With RPBE//rev-vdW-DF2, we obtain for the reaction Al(CH3CH(CH2)CH3)(iPr-amd)* → Al(iPr-amd)* + CH3CH(CH2)CH3* on Al/Cu-terminated η2-CuAl(001) (axes b < c < a) (iPr-amd: N,N'-diisopropylacetamidinate) (remark: this method puts whole depositions too far uphill) a ΔE_rxn (species adsorbed separately) of -0.04 eV.
Calculations on the reaction Co(acac)3(g) + 2 SiHCl3(g) + 21/2 H2(g) → CoSi2(s) + 2 CH3CCH(g) + 9/2 C2H4(g) + 6 HCl(g) + 6 H2O(g) (acac: acetylacetonate) with r2SCAN+rVV10//rev-vdW-DF2 (remark: this method missed its lab check, putting depositions too far uphill) yield an electronic energy of reaction of 8.15 eV, a ΔrG at 200 °C, pi = 1 bar for every gas of 4.00 eV, a ΔrG at 300 °C, pi = 1 bar for every gas of 2.96 eV and a ΔrG at 400 °C, pi = 1 bar for every gas of 1.97 eV.
Calculations on a Ga atom (bonded to 4 O; 3.18 Å from the defect) at interstitial H (charge -1; as H on metal; nearest metals Ga at 1.6 Å, Zn at 1.8 Å, Ga at 2.9 Å, Ga at 3.2 Å and Zn at 3.2 Å) in amorphous Ga-Zn oxide (Ga:Zn = 2:1) with DFT-r2SCAN (remark: such values missed their lab check; a learned potential made the glass; usually not the lowest form at this charge) yield a C_Q(⁷¹Ga) of 11.7 MHz and an electric field gradient asymmetry parameter of 0.16.
With HISS + one-dimensional multiphonon theory with HSE06 coupling, we obtain for Ga on Hf's site next to a vacancy of O in HfZrO4 (Pc) (on the O site with 2 Hf + 1 Zr neighbours at a mean 2.11 Å, net spin 0 μB at charge +1 and 1 μB at charge 0, in a metastable form at charge +1) (remark: one charge is never the lowest (negative U); near or past the s-wave limit, so it only shows fast capture; such values missed their lab check badly, and real capture can be far faster) a direct multiphonon electron capture cross-section at 300 K, charge state +1 of 1e-14 cm².